Computed values

| compound | space group | system | functional | remark | result |
|---|---|---|---|---|---|
| bare W(110) | - | reaction Mo(CO)6 → Mo(CO)5* + CO* at a full inhibitor layer of 1,2,4-triazole (bound by triazole → C2H3N3*; 2.7 per nm²), 1.48 nm² cell | rev-vdW-DF2//r2SCAN+rVV10 | not checked against measurements; an unconfirmed saddle | TS energy relative to separated reactants -0.70 eV; transition-state energy difference between the inhibited and uninhibited surfaces (inhibited − uninhibited, each at its best site) 4.15 eV |
| MoF4(OH)⁻ formation by electron attachment to gas-phase MoF5(OH) with loss of a neutral fluorine atom | - | - | B2GP-PLYP-D3(BJ)//ωB97X-D3(BJ) | not checked against measurements | minimum energy thermochemically required for the reaction at 0 K 0.66 eV |
| surface site with coordination number 5 on α-AlF3(01-12) | - | reaction Al(HCOO)3* → Al vacancy + Al(HCOO)3(g) at a top Al atom (originally bonded to 5 F), 1.92 nm² cell | ωB97M-V//r2SCAN+rVV10 | not checked against measurements; a state may be metastable | etch product desorption energy 5.02 eV |
| orthorhombic yttrium cobalt germanide (YCoGe2) | Cmcm, No. 63 | r2SCAN structure, axes c < a < b | HSE06 + Boltzmann transport with a constant mean free path | the same calculation in r2SCAN missed its lab check; so anisotropic that a polycrystal's value can lie far from the mean | ordinary Hall coefficient for B ∥ a and ωcτ ≪ 1 at 295 K (RH < 0 for electrons) 1.93 ×10⁻¹⁰ m³/C; initial slope dρ_H/dB of the ordinary Hall resistivity for B ∥ b at 295 K (negative if electron-like) 0.621 ×10⁻¹⁰ m³/C; ordinary Hall resistivity per unit field ρH/B at 295 K for weak B along c (negative for electron-like conduction) 0.525 ×10⁻¹⁰ m³/C; orientation-averaged normal Hall coefficient at 295 K (low field, negative for n-type conduction) 1.03 ×10⁻¹⁰ m³/C |
| lithium–vanadium neutral-atom pair in isolation | - | lowest electronic state found, relative to the separate atoms | scalar-relativistic CCSD(T) | not checked against measurements | V(r = 0.7 Å) 69.49 eV; V(r = 0.8 Å) 43.61 eV; V(r = 0.9 Å) 27.24 eV; V(r = 1 Å) 17.19 eV; V(r = 1.1 Å) 11.19 eV; V(r = 1.2 Å) 7.659 eV |
| dissociation of adsorbed CHNH2 into adsorbed CNH2 and H on Mo(110) | - | - | RPBE//rev-vdW-DF2 | not checked against measurements | energy of reaction with all species adsorbed separately -0.54 eV |
| gaseous TiCl2(NH2) | - | name: amidodichlorotitanium | binary-encounter-Bethe (BEB) theory on Hartree-Fock orbitals with an ωB97M-V threshold | not checked against measurements; Hartree-Fock's electronic state may differ from DFT's | total electron-impact ionization cross section at the peak 11.9 Å²; electron energy at the ionization cross section maximum 74 eV |
| surface reaction Ru(C6H6)(chd)(ads) → Ru(C6H6)(ads) + chd(ads) on Ru(10-15) | - | chd: 1,3-cyclohexadiene | RPBE//rev-vdW-DF2 | this method puts whole depositions too far uphill | energy of reaction with all species adsorbed separately -2.54 eV |
| In-Ga-Zn oxide (amorphous, 2:1:2 metal atomic ratio) | - | O atom (neighbours Ga at 1.83 Å (which has 4 O), Ga at 1.86 Å (5 O), Zn at 2.11 Å (5 O); 3.39 Å from the defect) at an O vacancy (charge 0; the missing O was bonded to 2 In and 2 Zn; nearest metals In at 2.0 Å, In at 2.2 Å, Zn at 2.6 Å, Zn at 3.1 Å and In at 3.7 Å), 1 eV broadening, energy scale calibrated to ZnO's measured peak | r2SCAN with half a core hole | such values missed their lab check; a learned potential made the glass; it may ionize in a larger cell | onset energy of the oxygen K-edge NEXAFS spectrum at the 0.25 Mb level 532.74 eV; intensity-weighted mean energy of the O K-edge absorption (528–548 eV) 538.91 eV; location of the 1st of 2 maxima in the O K-edge absorption cross-section 534.8 eV; O K-edge absorption peak energy (2nd of 2 peaks) 538.8 eV |
| diffusion of the Al vacancy along the Σ3 (111)[1-10] symmetric tilt grain boundary in CsCl-type RhAl | - | - | DFT-r2SCAN | not checked against measurements | point-defect segregation energy from bulk RhAl (negative if exothermic) -0.71 eV |
| In-Ga-Zn oxide (amorphous, 4:1:1 metal atomic ratio) | - | O atom (neighbours In at 2.06 Å (which has 5 O), In at 2.07 Å (6 O), In at 2.12 Å (5 O), Zn at 2.48 Å (5 O)), defect-free, quenched sample 4, 1 eV broadening, energy scale calibrated to ZnO's measured peak | r2SCAN with half a core hole | such values missed their lab check; a learned potential made the glass | onset energy of the oxygen K-edge NEXAFS spectrum at the 0.25 Mb level 531.26 eV; intensity-weighted mean energy of the O K-edge absorption (528–548 eV) 538.34 eV; location of the 1st of 3 maxima in the O K-edge absorption cross-section 533.5 eV; O K-edge absorption peak energy (2nd of 3 peaks) 537.8 eV; position of the 3rd of 3 oxygen K-edge X-ray absorption peaks 540.0 eV |
| heavily boron-doped ZnO (P63mc, 2.78% of the zinc replaced, 1.2×10²¹ dopant atoms/cm³) | - | periodic array of neutral dopants, at the undoped r2SCAN lattice, no spin-orbit coupling | DFT-r2SCAN | the same calculation in HSE06 missed its lab check | Fermi level position with respect to the valence band edge (EF − Ev) 2.377 eV; absorption-edge blueshift 1.282 eV; m*_opt (electrons) 0.480 m_0; ωp (unscreened) 1.84 eV |
| Rh | Fm-3m | free-standing 0.76 nm thick (100) film, 4 atomic layers, with 6.9 F atoms/nm² adsorbed in an ordered layer on the top face | DFT-r2SCAN | magnetic here, unlike the bulk, perhaps spuriously | z(F) − z(highest film atom) 1.54 Å; smallest F adatom–Rh nearest-neighbour separation 2.08 Å |
| amorphous In-Zn oxide (In:Zn = 1:1) | - | O atom (bonded to 3 In and 1 Zn; to 4 In and 1 Zn without the defect; 3.10 Å from the defect) at an O vacancy (charge +2; the missing O was bonded to 4 In; nearest metals In at 1.8 Å, In at 2.3 Å, In at 2.7 Å, In at 2.7 Å and In at 3.4 Å) | HSE06 on r2SCAN geometries | such values missed their lab check; a learned potential made the glass; the structure isn't a minimum in HSE06; includes a lasting rearrangement of the glass | ¹⁷O QCC (C_Q) 5.43 MHz |
| In-Ga-Zn oxide (amorphous, 2:1:1 metal atomic ratio) | - | O atom (bonded to 3 In and 1 Zn at 2.04 to 2.25 Å), defect-free, quenched sample 3 | r2SCAN with semicore states | such values missed their lab check; a learned potential made the glass | ¹⁷O QCC (C_Q) -3.97 MHz |
| OSG (SiCOH) with two methyl groups per three Si atoms (modeled as Si27C18O45H54) | - | reaction Si-O + H2 → Si-H + H-O of one molecule with one Si-O bond, at one 1.64 Å bond picked for a low transition state, with the attacked Si bonded to 3 O and 1 C, and the leaving O to 2 Si at an angle of 127° to the bond | transition-state theory on r2SCAN+rVV10 | not checked against measurements; the glass is a bond-switching model; no tunnelling or back reaction | log10 of the pre-exponential factor in s⁻¹ at 900 °C, including the zero-point contribution 10.8 |
| amorphous Si3N4 functionalized with fluorine at 4.3 atoms/nm² and NH at 4.3 groups/nm² | - | reaction N-H* + HfCp(NMe2)3 → N-Hf(C5H5)(NMe2)2* + HNMe2 (HfCp(NMe2)3 = (cyclopentadienyl)tris(dimethylamido)hafnium), 1.16 nm² cell | optB88-vdW//r2SCAN+rVV10 | not checked against measurements; its edge-sharing tetrahedra may be unusually reactive; one patch of a glass that a learned potential made; the slab has a lower form | annealed-surface reaction energy, separated reactants to separated products -1.03 eV |
| ZrO2(-111) (monoclinic, hydroxylated, bridging OH at 4.5 nm⁻²) | - | surface O atom (bonded to 2 H and Zr; accepting an H bond from O, donating an H bond to O; 0.7 Å above the adsorbate-free surface's top heavy atom) beside reacted H2O2 (split into HO2 (on Zr) and H (on O)), coverage 0.75 per nm² | HSE06 ΔSCF on r2SCAN+rVV10 geometries | its lab check passed, but had no case like this; other products may be lower | O 1s binding energy (referenced to the vacuum level of the adsorbate-free surface, calibrated to one measured line) 538.60 eV; ΔEB(O 1s) relative to the substrate line 3.97 eV |
| cubic nickel silicide (NiSi2) | Fm-3m, No. 225 | Cu at an interstitial site | LAK + defect scattering theory | not checked against measurements; the real crystal may never be dilute in its defects; may not be converged with the cell's size | residual resistivity increase per at.% of defects, dilute limit 3.90 μΩ cm per at.% |
| HfO2 | Pca21 | interstitial Cu | r2SCAN with HSE06 band edges | a lower state may be missing; the carriers may be the host's own; such peaks were too low in GaN | PL peak position for radiative electron capture by the +2 charge state 2.93 eV |
| amorphous InGaZnO4 with a low mass density of 4.75 g cm⁻³ | - | O atom (neighbours Ga at 1.82 Å (which has 4 O), In at 2.10 Å (5 O), In at 2.13 Å (6 O)), defect-free, quenched sample 2, 1 eV broadening, energy scale calibrated to ZnO's measured peak | r2SCAN with a full core hole | not checked against measurements; a learned potential made the glass | σ_peak (O K-edge absorption, 1st of 3 peaks) 0.86 Mb; O K-edge XANES peak height (absolute cross section, 2nd of 3 peaks) 0.89 Mb; maximum cross-section of the 3rd of 3 peaks in the O K-edge absorption spectrum 0.38 Mb |
| F⁻ production by DEA to gas-phase IrF4 with IrF3 as the neutral fragment | - | - | B2GP-PLYP-D3(BJ)//ωB97X-D3(BJ) | not checked against measurements | minimum energy thermochemically required for the reaction at 0 K 0.45 eV |
| splitting of a free WFCl5 molecule into neutral WCl5 and F fragments | - | - | ωB97M-V//ωB97X-D3(BJ) | not checked against measurements | ΔE_diss(0 K) 3.58 eV |
| monoclinic Zr-Cu compound Zr2Cu | C2/m, No. 12 | r2SCAN structure, axes b < c < a | r2SCAN with spin–orbit coupling | - | ⟨vF⟩ 2.85 ×10⁵ m/s |
| amorphous SiO2 | - | one HCl molecule, at one cell's bottleneck, in a ring of 9 Si and 9 O atoms, centred 2.51 Å from the nearest atom of the undisturbed glass, closest contact H to O 1.70 Å | r2SCAN on r2SCAN+rVV10 geometries | not checked against measurements; a learned potential made the glass | permeation barrier (highest point on the lowest-barrier path through the glass, relative to the free gas) 0.36 eV; diffusion barrier (highest point on the lowest-barrier path through the glass, relative to the lowest-energy site) 0.56 eV |
| Si(111) with every top Si atom bearing a single Cl | - | etch step (*Si)3SiCl + Cl(g) → (*Si)2SiCl2 + *Si• (Cl• breaking the Si-Si back bond), 1.15 nm² cell | r2SCAN+rVV10 | without the halogen atom's spin-orbit coupling | ZPE contribution to the adsorption energy of the unreacted adsorbed state 0 eV; ZPE(product) − ZPE(separated reactants) 0.03 eV |
| single-layer GaSe covered by an antiparallel ZrSe2 monolayer in the AbbA AcB arrangement | - | sites lettered from the bottom, anions in capitals, strained to a common lattice | HSE06-D3(BJ) on r2SCAN+rVV10 geometries | not checked against measurements; sensitive to the layer spacing, which this method didn't relax | relative energy ΔE referenced to AbbA BaC stacking 98.86 meV per unit cell |
| α-Al2O3 | R-3c, No. 167 | vacant Al site, net spin 3 μB at charge +2 and 2 μB at charge +1 | r2SCAN + one-dimensional multiphonon theory with HSE06 coupling | the same atoms are lower as another defect; the spin is unsure; such values missed their lab check badly, and real capture can be far faster | hole trapping cross-section at 300 K, direct multiphonon mechanism, trap charge +1 before capture 4.9e-20 cm² |
| oxygen interstitial in a TaN(001)/amorphous HfO2/TaN(001) sandwich with 4.8 additional oxygen atoms per nm² | - | 3.2 Å inside the electrode from interface 1, 8.0×10¹³ per cm² | DFT-r2SCAN | one site in one model | d_min of the O atom (bond to Ta) 1.99 Å; Bader charge on O -1.27 e |
| Cu(iPr-amd) adsorbed on Cu(111) | - | iPr-amd: N,N'-diisopropylacetamidinate | detailed balance with unit sticking on optB88-vdW//rev-vdW-DF2 | the same calculation in rev-vdW-DF2 missed its lab check on binding energies | common logarithm of the desorption rate coefficient k_des in s⁻¹ at 200 °C -13.0; common logarithm of the desorption rate coefficient k_des in s⁻¹ at 300 °C -7.4; common logarithm of the desorption rate coefficient k_des in s⁻¹ at 400 °C -3.5 |
| In-Ga-Zn oxide (amorphous, 1:1:2 metal atomic ratio) | - | O atom (bonded to 1 In and 3 Zn; 2.71 Å from the defect) at interstitial H (charge -1; as H on metal; nearest metals Zn at 1.7 Å, In at 2.1 Å, Zn at 2.3 Å, Ga at 2.6 Å and In at 3.2 Å) | DFT-r2SCAN | such values missed their lab check; a learned potential made the glass; usually not the lowest form at this charge | ¹⁷O QCC (C_Q) -2.84 MHz; EFG asymmetry parameter η 0.83 |
| gas-phase dissociation Mo(EtCp)(NO) → Mo(NO) + EtCp | - | - | B2GP-PLYP-D3(BJ)//ωB97X-D3(BJ) | not checked against measurements; a ground state's spin is unsure; spin-contaminated | ΔE_diss(0 K) 3.86 eV |